Calculated properties

amorphous InGaZnO₄ surface carrying 6.9 × 10¹⁴ OH/cm², band of the bend of OH bonded to two Zn (mixed with the twist of SiH2 bonded to two O; one mode per cell) at the reacting site after the step O-H* + O-SiH2(NHtBu)* → (O)2SiH2* + tBuNH2 (earlier: SiH2(NHtBu)2 binds at O-H and loses NHtBu as tBuNH2), in-plane cell area of 1.2 nm² by rev-vdW-DF2 (remark: such values missed their lab check in r2SCAN+rVV10; one small patch, and a learned potential made the glass; the product may have lower forms) => vibrational frequency in the harmonic approximation 759 cm⁻¹
surface reaction MoF₆_ads → MoF₅_ads + F_ads on Mo(110) with 23.2 × 10¹⁴ cm⁻² of preadsorbed B, in-plane cell area 1.12 nm² by optB88-vdW//rev-vdW-DF2 (remark: this method puts whole depositions too far uphill; a ligand has nearly left the adsorbed molecule) => reaction energy with each species adsorbed separately -1.55 eV
the reaction Al(CH3)2Cl* → Al(CH3)2* + Cl* on Al-terminated RuAl(100) precovered with 16.7 O per nm², 1.07 nm² cell by harmonic transition-state theory on optB88-vdW//rev-vdW-DF2 (remark: the same calculation in rev-vdW-DF2 missed its lab check on clean surfaces' barriers; the surface itself rearranges; the layer rearranges into a lower form than its reference; it may split as it lands; the layer has a lower arrangement that the search missed; counts from the reactant's rearranged layer; may be too fast, as any rise to the separated fragments isn't counted) => log10 of the forward rate coefficient in s⁻¹ at 200 °C 10.3, log10 of the forward rate coefficient in s⁻¹ at 300 °C 10.7, log10 of the forward rate coefficient in s⁻¹ at 400 °C 11.0
4H-SiC(0001), with one OH on each top Si atom, those unreacted O-H bonds that were held in place (9 per cell) around the step O-H* + SiMe3(NMe2) → O-SiMe3* + HNMe2, 1.0 nm² cell by finite-field PBEsol (remark: not checked against measurements; an idealized termination; each bond is taken as a local mode) => total IR int. of their str. modes (before step, out-of-plane E-field) 62 km/mol
gaseous SiMe2(OH), name: hydroxodimethylsilicon by G0W0@ωB97X-D3(BJ)//ωB97X-D3(BJ) (remark: not checked against measurements) => binding energy of occupied level 1, counted from the highest, with levels of like energy grouped 7.6 eV, binding energy of occupied level 2, counted from the highest, with levels of like energy grouped 10.9 eV, binding energy of occupied level 3, counted from the highest, with levels of like energy grouped 11.2 eV, binding energy of occupied level 4, counted from the highest, with levels of like energy grouped 12.3 eV, binding energy of occupied level 5, counted from the highest, with levels of like energy grouped 12.7 eV, binding energy of occupied level 6, counted from the highest, with levels of like energy grouped 13.1 eV
B diffusion in the Σ9 symmetric tilt grain boundary of fcc Ir with (221) boundary plane and [11̄0] tilt axis by r2SCAN meta-GGA (remark: this method missed its lab check) => energy of B in the substitutional position above its ground-state configuration there 1.36 eV, energy penalty for interstitial occupancy by B relative to its most stable state there 0.00 eV
aqueous conversion of [Nb(O2)3(H2O)2]⁻ (roughly dodecahedral, singlet, ligand bound by 6 O) to [Nb(O2)3(H2O)]⁻ (capped octahedral, singlet, ligand bound by 6 O), balanced by liquid water; ligand, in any protonation state: peroxide by r²SCAN-D4/SMD//B3LYP-D4 with no outer waters (remark: not checked against measurements) => standard Gibbs energy change at 25 °C -7.3 kJ/mol
second transition state in the aqueous cleavage of the Si-Si bond of SiH(OH)2-SiH3 (a cluster model of silicon) by HF with H3O⁺, 3 further explicit waters, etchant at 1 mol/L, its parts already together, associative path; at this point: Si-Si breaks by ωB97M-V/SMD//B3LYP-D4 => Si-Si Wiberg bond order (bond to the leaving group) 0.23, central Si atomic charge (IAO) 1.66 e, leaving-silicon IAO charge -0.28 e